Calculated properties

180° DW on (21-30) in wurtzite-type LiI, IDB* wall with one kink per 2.5 unit cells, moving by kink propagation by r²SCAN+rVV10 => Li mean bond length (domain interior) 2.752 angstrom, ⟨d(Li)⟩ at the DW 2.753 angstrom, average Li bond length at the saddle point of domain-wall motion 2.747 angstrom